tetragonal Fe4V3 (space group I4/mmm), +2% equibiaxial strain in (001); r²SCAN (remark: doubtful); DOS near E_F (about ±0.2 eV): 0.467 states/eV per atom; electron spin polarization in an energy window around E_F: -7.15 %; maximum spin magnetic moment on a single atom: 2.472 μ_B
tetragonal MoNi8V (space group P4/m), [100] axis strained uniaxially by -0.8%; HSE06; DOS near E_F (about ±0.2 eV): 0.587 states/eV per atom; E(ε) − E(0): 0.409 meV/atom; σ (uniaxial, tension positive): -1.308 GPa
Eu (space group P63/mmc); PBEsol+U; DOS near E_F (about ±0.2 eV): 1.422 states/eV per atom; mean Fermi speed: 3.147 10⁵ m/s; electron spin polarization in an energy window around E_F: 31.40 %; maximum spin magnetic moment on a single atom: 6.860 μ_B; vs measured: Eu (Im-3m): ordered moment = 5.9 μB (for Eu, average atomic moment, neutron diffraction)
cubic Cd6W (space group Fm-3m); WC; DOS near E_F (about ±0.2 eV): 0.604 states/eV per atom